Pd-Ag-Ga compound Pd4Ag3Ga [I4/mmm] by HSEsol -> theoretical band gap 0.00 eV
vanadium gallium carbide V6Ga2C [I4/mmm], neutral vanadium vacancy (Vac_V) (14-fold site), 36 atoms/cell by HSE (remark: doubtful: the average over energy may be far from the value at the Fermi level itself, and can even change the other way) -> near-Fermi-level density of states (DOS, window half-width ≈ 0.4 eV) 0.497 states/eV per atom
Ni-Cu compound NiCu4 [I4/m], (110) surface, 11.9 Å thin film by r2SCAN+rVV10 -> theoretical band gap 0.00 eV [lab value: bulk Cu0.8Ni0.2 (alloy): band gap 0 eV (metallic, no gap)]
potassium hydrosulfide (KHS) [Pmc21], P replacing S (P_S) (site 2 of 2), 1-in-8 replacement by DD-RSH-CAM (remark: doubtful: differences from other cells or methods may come from unequal k-meshes, smearings or other settings) -> largest single-site spin moment (m_max) 0.365 μ_B
barium orthosilicate (Ba2SiO4) [P21/m], (010) surface, 5.7 Å thin film by MACE-MPA-0 (machine-learned potential) -> specific surface energy 0.52 J m-2
Ta-Nb-Pt compound Ta3Nb3Pt2 [R32], (10-10) surface, 10.5 Å thin film by r²SCAN -> specific surface energy 2.67 J m-2
Ba2AuCu [Amm2], (110) surface, 9.7 Å film by PET-OMat-S (machine-learned potential) -> specific surface energy 0.35 J m-2
wadsleyite (magnesium orthosilicate) [Imma], Ga replacing Si (Ga_Si), 1-in-4 replacement by r²SCAN -> theoretical widest gap in the density of states around E_F 4.970 eV, theoretical energy gap between occupied and unoccupied states 0.129 eV [lab value: undoped Mg2SiO4 (forsterite, Pnma): optical gap 7.5 eV (single crystal, onset of absorption, possibly excitonic, band gap may be higher, optical transmission)]
LaV2Si2C [P4/mmm] by r2SCAN+SOC -> near-Fermi-level density of states (DOS, window half-width ≈ 0.4 eV) 0.611 states/eV per atom
Co-Pd-Ni compound Co2Pd2Ni3 [R3m] by EAM (force field) -> bulk modulus B_0 162 GPa
gallium tantalate (GaTaO4) [C2/m], (001) surface, 19.1 Å thin film by HSE -> EA 2.68 eV
Ti-Mn-Rh-Co compound TiMnRhCo [F-43m], (110) surface, 4.2 Å thin film by AM05 -> vacuum work function 4.08 eV
scandium iron carbide Sc3FeC4 [Immm], (010) surface, 4.3 Å thin film by r²SCAN -> near-Fermi-level density of states (DOS, window half-width ≈ 0.2 eV) 0.468 states/eV per atom, spin polarization P close to the Fermi level 21.09 %, largest single-site spin moment (m_max) 1.115 μ_B
La-Hf-Zr-Pt compound La2HfZrPt2 [C2/c] by MVS -> near-Fermi-level density of states (DOS, window half-width ≈ 0.4 eV) 0.836 states/eV per atom
Ca-Zn-Ga compound Ca2ZnGa6 [C2/m], (110) surface, 10.1 Å thin film by r2SCAN+D3(BJ) (remark: doubtful: the cells may differ in a second way, such as a distortion that only some of them made, so their differences needn't come from the stated change) -> vacuum work function 3.23 eV
platinum boride Pt2B, thin (010)-oriented layer, approx. thickness 8 Å, Au instead of the outermost Pt by r²SCAN -> near-Fermi-level density of states (DOS, window half-width ≈ 0.2 eV) 0.305 states/eV per atom
Ti-Pt-Sn compound Ti6PtSn [Pm-3], neutral Sn vacancy (V_Sn), 32-atom host supercell, chemical potentials taken from the elemental phases by r2SCAN+SOC -> defect formation energy 4.22 eV
Cd2Ga8P8SeS [Pm] by GGA-PBEsol -> average electron effective mass 0.11 m_0
Zr-Co-Cu compound Zr3Co2Cu3 [P-62m] by MACE-MPA-0 (machine-learned potential) -> softest optical mode frequency at q = 0 (negative if unstable) 106.0 cm⁻¹
SnSCNF [Pnma], neutral Sn vacancy (V_Sn), 40-atom host supercell, chemical potentials taken from the elemental phases by PET-OMat-S (machine-learned potential) (remark: doubtful: it includes the strain energy of another functional's geometry) -> defect formation energy 3.34 eV
VTiSi4 [F222], (110) surface, 4.0 Å film by GGA-PBEsol -> vacuum work function 4.04 eV
SnSi5C4Ge2 [Pmm2], neutral Si vacancy (V_Si) (site 5 of 5), 48-atom host supercell, chemical potentials taken from the elemental phases by SevenNet-0 (machine-learned potential) (remark: doubtful: it relaxed to a cell whose proportions differ from the given one's by over 8%) -> defect formation energy -0.11 eV
GdV4Mn3O12 [Im-3] by GGA-PBEsol -> near-Fermi-level density of states (DOS, window half-width ≈ 0.4 eV) 0.777 states/eV per atom, spin polarization P close to the Fermi level 2.19 %, largest single-site spin moment (m_max) 6.909 μ_B
Fr-K-Au-Bi compound FrK2Au3Bi2 [R-3m] by PET-MAD-S 1.6 (machine-learned potential) -> bulk modulus B_0 19 GPa